Computed values

Formula & Case & Functional & Remark & Result \\
\hline
Ru(0001), with a quarter layer of O in hcp hollows (2×2) & C atom (bonded to 3 H and C) of intact adsorbed BuSH, coverage 0.99 per nm² & r2SCAN ΔSCF on r2SCAN+rVV10 geometries & not checked against measurements & core-level C 1s binding-energy shift (relative to C bonded to 3 H and C in gaseous BuSH, after adding the adsorbate-free surface's work function) -1.13 eV; initial-state part of the C 1s shift (relative to C bonded to 3 H and C in gaseous BuSH, after adding the adsorbate-free surface's work function) 1.01 eV; final-state (screening) part of the C 1s shift (relative to C bonded to 3 H and C in gaseous BuSH, after adding the adsorbate-free surface's work function) -2.14 eV \\
rock salt AlN with Ca on 8.33% of the cation sites and Ge on 8.33% of the cation sites & stress-free, one quasi-random Al40Ca4Ge4N48 cell & DFT (LDA) & not checked against measurements & lattice constant a 4.098 Å \\
amorphous InGaZnO4 & O atom (neighbours Ga at 1.90 Å (which has 4 O), Zn at 1.92 Å (4 O), Zn at 1.96 Å (4 O), In at 2.62 Å (5 O); 2.5 Å from the defect) at interstitial H (charge -1; as H on metal; nearest metals Zn at 1.7 Å, Ga at 1.7 Å, Zn at 2.7 Å, Ga at 3.2 Å and Ga at 3.2 Å) & HSE06 ΔSCF on r2SCAN geometries & not checked against measurements; a learned potential made the glass; usually not the lowest form at this charge; without the cell's charged background, about 0.2 eV higher per unit of positive charge & core-level O 1s binding-energy shift (relative to its element's mean in the defect-free film) -0.30 eV \\
OH-terminated amorphous Al$_2$O$_3$ (7.2 OH nm⁻²) & dicarbonyl(methylcyclopentadienyl)(nitrosyl)molybdenum adsorbed on a full inhibitor layer of acetic acid (bound by AcOH + OH* → C2H3O2* + H2O; 5.4 per nm²), 1.11 nm² cell & rev-vdW-DF2//r2SCAN+rVV10 & not checked against measurements; one patch of a glass that a learned potential made; the reference layer relaxed to a lower form; the slab has a lower form & molecular adsorption energy (negative if bound) -0.53 eV \\
Ruddlesden-Popper Sr$_2$TiO$_4$ with 2 Ti replaced by Hf per 4 formula units & lowest arrangement found, stress-free, space group P21/c, the ideal Ruddlesden-Popper cell's axes a ≤ b & DFT (LDA) & not checked against measurements & lattice constant a 3.954 Å; lattice constant b 3.954 Å; lattice constant c 12.374 Å; volume per formula unit 96.70 Å³; mean bond angle at the anions that join octahedra 173.7 degrees \\
amorphous In-Ga-Zn-O (In:Ga:Zn = 5:1:3) & O atom (bonded to 3 In and 1 Ga; 3.25 Å from the defect) at interstitial H (charge -1; as a hydroxyl; nearest metals Ga at 2.4 Å, Ga at 2.5 Å, In at 2.6 Å, Zn at 3.0 Å and In at 3.1 Å) & HSE06 on r2SCAN geometries & such values missed their lab check; a learned potential made the glass; it may ionize in a larger cell; metals trap two of the electrons, and in HSE06 such forms are almost never as stable as charge +1; includes a lasting rearrangement of the glass & quadrupole coupling C_Q of ¹⁷O 2.67 MHz \\
Rh self-diffusion along the coincidence interface of Rh(111) with Al-terminated α-Al2O3(0001) & matched at 3:1 surface cells, rotated by 30°, Al2O3 strained by -2.2% and -2.2% & DFT-PBEsol & the same calculation in r2SCAN missed its lab check; an idealized interface; the cell's two interfaces act on each other across the thin layer & formation energy of the Rh vacancy 1.11 eV; formation energy of the Rh self-interstitial 3.33 eV \\
OH-terminated amorphous HfO$_2$ (6.7 OH nm⁻²) & reaction PH2(tBu) → C4H10P* + H* (by P-H scission, with the H going to the surface's O; PH2(tBu) = (tert-butyl)phosphine), 1.19 nm² cell, gas at 10 Pa & transition-state theory on ωB97M-V//r2SCAN+rVV10 & r2SCAN+rVV10 missed its lab check on sticking probabilities; a by-product's leaving isn't counted; one patch of a glass that a learned potential made; other bonds change too; the product can fall back, so it assumes a further step that takes 1 s & log10 of the net rate per site in s⁻¹, ignoring competing reactions (150 °C) -12.8; log10 of the net rate per site in s⁻¹, ignoring competing reactions (250 °C) -13.0; log10 of the net rate per site in s⁻¹, ignoring competing reactions (350 °C) -13.1; log10 of the net rate per site in s⁻¹, ignoring competing reactions (450 °C) -13.2 \\
gas-phase ion-pair formation e⁻ + Hdmamp → dmamp⁺ (rearranged) + H⁻ + e⁻ & parent molecule: 1-dimethylamino-2-methyl-2-propanol, dmamp: 1-dimethylamino-2-methyl-2-propoxyl radical & ωB97M-V//ωB97X-D3(BJ) & not checked against measurements & thermochemical threshold energy at 0 K 8.34 eV \\
dissociative electron capture by gaseous SiCl$_3$(OH) to form the SiCl$_3$⁻ anion and neutral OH & - & r2SCAN-D4//ωB97X-D3(BJ) & not checked against measurements & thermochemical threshold energy at 0 K 2.58 eV \\
the aqueous equilibrium [WO2(OH)2(H2O)2] + C6H5NO2 ⇌ [WO2(C6H4NO2)(OH)(H2O)] + 2 H2O & ligand, in any protonation state: picolinate & DLPNO-CCSD(T)/CBS//B3LYP-D4 plus ωB97M-V/SMD solvation with no outer waters & not checked against measurements, and ωB97M-V/SMD's mean absolute error on binding constants is 8.1 log units & log10 of the equilibrium constant at 25 °C 7.8 \\
gas-phase dissociation InMe2(NHtBu) → InMe(NHtBu) + CH3 & - & PBE0-D3(BJ)//ωB97X-D3(BJ) & not checked against measurements & bond dissociation energy at 0 K 2.63 eV \\
SiBr$_2$Cl adsorbed on the Si-terminated TiSi(210) surface (b < c < a) & - & RPBE//rev-vdW-DF2 & the same calculation in rev-vdW-DF2 missed its lab check; some starts fell apart, so it may be short-lived & formation energy (against HCl(g), SiH4(g), HBr(g) and H2(g)) -2.79 eV \\
polar orthorhombic ZrO$_2$ (space group Pca2_1) with 6.25% of the cations replaced by Y and 3.12% of the anions replaced by F & stress-free, one quasi-random Zr30Y2O62F2 cell, uniform polarization reversal with oxygen crossing the cation planes, through Pbcm & r2SCAN+rVV10 & - & volume per cation site (at the transition state) 33.47 Å³; theoretical band gap (at the transition state) 4.53 eV \\
perovskite cell of 4 SrTiO$_3$ units with co-substitution of 1 Ti by Zn and 2 Sr by La & lowest arrangement found, stress-free, space group P1, pseudocubic axes a ≤ b ≤ c & PBEsol on r2SCAN+rVV10 geometries & not checked against measurements & mean Born effective charge of Sr along a 2.59 e; mean Born effective charge of Sr along b 2.56 e; mean Born effective charge of Sr along c 2.77 e; mean Born effective charge of La along a 4.46 e; mean Born effective charge of La along b 4.37 e; mean Born effective charge of La along c 3.88 e \\
gas-phase reaction TiEt2 → TiEt + Et & - & ωB97M-V//PBE0-D3(BJ) & a ground state's spin is unsure & bond dissociation enthalpy at 298 K 239.9 kJ/mol; Gibbs energy of reaction at 298 K and 1 bar 185 kJ/mol; Gibbs energy of reaction at 500 K and 1 bar 147 kJ/mol; Gibbs energy of reaction at 700 K and 1 bar 110 kJ/mol \\
the aqueous cleavage of the Ge-Ge bond of Ge(GeH3)F2-GeH3 (a cluster model of germanium) by water & 3 further explicit waters, in pure water, direct path with no adduct & PBE0-D3(BJ)/SMD//B3LYP-D4 & this method missed its lab check; ωB97M-V's barriers for Ge and SiGe are far above those from measured etch rates & Gibbs energy barrier at 25 °C (largest rise from the reactants or any minimum reached first) 140.4 kJ/mol; log10 of the Eyring rate per bond in s⁻¹ (25 °C, in pure water) -11.8 \\
the reactant complex of the gas-phase abstraction WOF4 + H → WOF3 + HF & doublet & ωB97X-D3(BJ) & - & W-F distance (bond that the reaction breaks) 1.85 Å; W-F Mayer bond order (bond that the reaction breaks) 1.02; H-F distance (bond that the reaction forms) 3.50 Å; H-F Mayer bond order (bond that the reaction forms) 0.00 \\
bare W(110) as against amorphous HfO$_2$ with 6.7 × 10¹⁴ OH/cm² & initial uptake of tetrakis(dimethylamido)hafnium after the inhibitor bis(dimethylamino)dimethylsilane (100 Pa; a full layer wherever it stays), precursor at 10 Pa & transition-state theory on optB88-vdW//r2SCAN+rVV10 (no better than guessing on published processes) & r2SCAN+rVV10 missed its lab check on sticking probabilities; first steps on ideal surfaces, not a film's selectivity; one patch of a glass that a learned potential made; the limits are for a further step that takes 1 s or no time; this approach missed its lab check on selectivity; uptake on HfO2 is rough; uptake on W(110) may be too high & lower limit of log10 of the uptake rate on W(110) over that on HfO2 (150 °C) -12.4; lower limit of log10 of the uptake rate on W(110) over that on HfO2 (250 °C) -9.9; lower limit of log10 of the uptake rate on W(110) over that on HfO2 (350 °C) -8.2; upper limit of log10 of the uptake rate on W(110) over that on HfO2 (150 °C) -5.4; upper limit of log10 of the uptake rate on W(110) over that on HfO2 (250 °C) -4.2; upper limit of log10 of the uptake rate on W(110) over that on HfO2 (350 °C) -3.4 \\
P21/c HfO$_2$ with 6.25% of the cations replaced by Er, charge-balanced by O vacancies at 1.56% site concentration & clamped to the polar phase's (111) plane at +2% biaxial strain, in its own lowest orientation, one quasi-random Hf30Er2O63 cell & r2SCAN+rVV10 & not checked against measurements & shortest edge of the pseudocubic cell 4.962 Å; middle edge of the pseudocubic cell 5.116 Å; longest edge of the pseudocubic cell 5.305 Å \\
the gas-phase reaction IrH(PF3)4 → IrH(PF3)3 + PF3 & - & a collision-limit estimate on ωB97M-V//PBE0-D3(BJ) with Lindemann falloff & not checked against measurements & log10 of an upper bound on the rate constant in s⁻¹ (300 °C, in 100 Pa of N2) 5.0 \\
S at the Σ13 (320)[001] symmetric tilt grain boundary in fcc Cu & one solute atom per 0.69 nm² & DFT-PBEsol & only its sign in r2SCAN was checked against measurements & Rice-Wang change in the work of separation per solute atom (negative if embrittling) (solute left where the cleavage finds it) -1.40 eV \\
dissociation step *SiF$_2$N(CH$_3$)$_2$ → *N(CH$_3$)$_2$ + *SiF$_2$ on the (100) facet of CoSi terminated by both Co and Si & - & harmonic transition-state theory on rev-vdW-DF2 & this method missed its lab check on barriers & log10 of the forward rate constant in s⁻¹ (200 °C) 4.5; log10 of the forward rate constant in s⁻¹ (300 °C) 6.1; log10 of the forward rate constant in s⁻¹ (400 °C) 7.2; log10 of the backward rate constant in s⁻¹ (300 °C, per site at unit coverages) 10.1 \\
β-Si$_3$N$_4$(0001) terminated with 6.0 NH$_2$ and 6.0 NH groups per nm² & reaction N-H* + Ir(acac)3 → N-Ir(acac)2* + Hacac (first ligand exchange), 1.50 nm² cell & HSE06-D3(BJ)//r2SCAN+rVV10 & r2SCAN+rVV10 missed its lab check on barriers; a structure isn't fully relaxed & transition-state energy (relative to the separated reactants) 0.85 eV \\